Computed values

r²SCAN predicts that Ca2Mg3Ag in P63/mmc has a calculated E_g of 0.00 eV. r²SCAN+rVV10 predicts that the (10-10) surface of Rh2Co in P-3m1 (4.6 Å film) has a calculated E_g of 0.00 eV. HSE gives MgMnCu2S4(100) in I-42m (13.3 Å film) a calculated E_g of 0.00 eV. HSE06+D3 gives Al2Se5 in Cc a calculated E_g of 2.62 eV. r²SCAN predicts that a (11-20) film of NbInS2 (about 8 Å thick, with Ta for the outermost Nb) has a calculated E_g of 0.00 eV. HSE predicts that Mg3IrCu(100) in Cmcm (6.7 Å film) has a calculated E_g of 0.00 eV. M06-SX gives CuAgZnSiS2Te2 in C2 a calculated E_g of 1.01 eV. HSE gives a (11-20) film of Zr2InN (about 10 Å thick (on the ordered crystal's own axes), with Al for the outermost In) a calculated E_g of 0.00 eV. HSE gives FeCoPt2(010) in Cm (8.0 Å film) a calculated E_g of 0.00 eV. vdW-DF gives PtNi2CuAl4 in P4mm a calculated E_g of 0.00 eV. r²SCAN gives the (11-20) surface of Ru5Rh in P-6m2 (4.0 Å film) a calculated E_g of 0.00 eV. HSE predicts that Hf2NiSi2(010) in C2/m (7.7 Å film) has a calculated E_g of 0.00 eV.